Computed values

Q: What does transition-state theory on rev-vdW-DF2//r2SCAN+rVV10 give for the reaction Ru(dmbd)(CO)3 → Ru(CO)3* + dmbd* (Ru(dmbd)(CO)3 = tricarbonyl(2,3-dimethylbutadiene)ruthenium) on bare Pt(111) slab (10 Pa gas pressure, 1.07 nm² cell) (remark: this method missed its lab check on sticking probabilities; its electronic state is in doubt; no saddle was found; the adsorbed molecule has a nearly broken bond; the product can fall back, so it assumes a further step that takes 1 s; with estimated vibrations)?
A: The common logarithm of the net per-site reaction rate in s⁻¹ at 150 °C, competition from other reactions ignored is -11.6, the common logarithm of the net per-site reaction rate in s⁻¹ at 250 °C, competition from other reactions ignored is -9.3, the common logarithm of the net per-site reaction rate in s⁻¹ at 350 °C, competition from other reactions ignored is -7.8 and the common logarithm of the net per-site reaction rate in s⁻¹ at 450 °C, competition from other reactions ignored is -6.8.

Q: What does a mean-field microkinetic model on optB88-vdW//rev-vdW-DF2 (worse than guessing on published processes) give for Co growth on Co(0001) by thermal ALD, half-cycle A: CoCl2, half-cycle B: HCHO (doses: 10 Pa for 2 s then 100 Pa for 10 s, with 5 s purges) (remark: this model missed its lab check; growth may be false or begin too cold, as the functionals may put it too far downhill; saturation is unsure, as dense layers rebuild the surface; unlimited, CVD-like growth from an endless supply of gas, with solid C favoured; not yet steady)?
A: The net Co GPC at 400 °C is 1.1 atoms/nm².